Computed values

crystal, space group, method, enthalpy of formation [eV/atom], measured
Ga2Al3N3P2, R3m, r²SCAN+SOC, -0.69, -
wadsleyite (Mg2SiO4), Imma, SevenNet-l3i5 (machine-learned potential), -2.77, "formation enthalpy -3.1715 eV/atom (β, 298 K)"